Pt3S2 in R32 was studied in r²SCAN+rVV10, where its volume equals 16.9 A^3/atom.
Within diffusion Monte Carlo on cohesion (with LDA's fixed nodes, against r²SCAN), BN (boron nitride) in F-43m is found to have a ΔE_coh (DMC − DFT) of 0.02 eV/atom.
A (111) slab of ZrNbFe4Sn2 intermetallic in P4/mmm was studied in r²SCAN+rVV10, where its work function φ equals 4.11 eV.
the vanadium nickel phosphide VNi3P3 in Pbam was studied in PBEsol, where its volume equals 12.1 A^3/atom.
the lanthanum nickel gold antimonide LaNi2Au3Sb4 in Pc was studied in r²SCAN+rVV10, where its volume equals 21.1 A^3/atom.
Within r2SCAN, ThCuNTe in P4/nmm is found to have a calculated minimum direct band gap of 1.30 eV.
In2N in P-4m2 was studied in r2SCAN, where its volume equals 19.3 A^3/atom.
Within r2SCAN, PtSiO4 in P2_1/c is found to have a calculated minimum direct band gap of 1.76 eV.